DFT results

PBE0-D3(BJ) run on gas-phase reaction GeCl2(NCMe) → GeCl2 + MeCN, NCMe: acetonitrile finished: Ge-N distance to the leaving ligand in the reactant = 2.286 Å, total Wiberg-Mayer bond order to the leaving ligand = 0.36, relaxed force constant of the bond that breaks = 26 N/m, Bader charge on the leaving ligand in the reactant = 0.07 e, electronic dissociation energy to unrelaxed fragments = 54 kJ/mol
optB88-vdW//rev-vdW-DF2 run on adlayer of chd on Rh(211), 1.78 nm² cell, chd: 1,3-cyclohexadiene (remark: not checked against measurements) finished: mean adsorption energy per adsorbate (negative if bound) (0.6 per nm²) = -2.86 eV, mean adsorption energy per adsorbate (negative if bound) (1.1 per nm²) = -2.86 eV, mean adsorption energy per adsorbate (negative if bound) (1.7 per nm²) = -2.81 eV, mean adsorption energy per adsorbate (negative if bound) (2.2 per nm²) = -2.79 eV, mean adsorption energy per adsorbate (negative if bound) (3.4 per nm²) = -1.85 eV